Within r²SCAN+rVV10, an unsupported 6-cation-layer ZrO2 (-111) slab cleaved from the monoclinic P21/c phase (Y-doped on Zr sites in a 2×1 cell, 2 Y and 1 O vacancy per 89 Å² cell, bare, dopants in the middle layers) (remark: not checked against measurements) is found to have a mean CN_eff(Y) of 6.3, an average length of the bonds formed by yttrium of 2.255 Å, an average atoms-in-molecules (AIM) charge on yttrium of 2.23 e, a minimum distance between yttrium atoms of 3.52 Å, a d_min(Y–V_O) of 2.04 Å and a change in bond vectors far from the dopant atoms (mean) of 0.03 Å.